formula, case, functional, remark, hafnium 4f binding energy minus its average over the interior of the amorphous HfO2 lacking the defect [eV], initial-state Hf 4f CLS vs. the mean line of the defect-free a-HfO2 interior [eV], screening contribution to the Hf 4f binding-energy shift with respect to the average inside the a-HfO2 without the defect [eV]
a-HfO2 on a-SiO2, Hf atom (bonded to 6 O at 1.98 to 2.20 Å; 3.7 Å from the defect's centre; 3.5 Å into the amorphous HfO2 from the interface) at interstitial H (charge +1; 4.0 Å into the amorphous HfO2 from the interface) in a stack, PBEsol ΔSCF on HSE06 geometries, atoms' shifts narrowly missed their lab check; one small model of the interface; includes a wider rearrangement of the stack; the frozen core made Hf's shifts 21% too large in test molecules, 0.13, 0.12, 0.01